MgZnS2 [I-42d], neutral Zn vacancy, 32-atom cell, from the pure elements by r2SCAN → defect formation energy 5.00 eV
Al2Co [P4/mmm, tetragonal], neutral Co interstitial, Al-rich case, periodic cell with 24 atoms by r2SCAN+rVV10 → defect formation energy 0.43 eV
ordered W0.75Mo0.25Se0.25Te1.75 [P3m1, trigonal], neutral antisite Se on the W sublattice (site 1 of 3), supercell size: 36 atoms, reference: pure elements by SevenNet-l3i5 (machine-learned potential) (remark: doubtful: it includes the strain energy of another functional's geometry) → defect formation energy 2.47 eV
In4Ga3P2As5 [R3m], neutral As vacancy (site 4 of 5), 42-atom cell, from the pure elements by PET-OMat-S (machine-learned potential) → defect formation energy 1.78 eV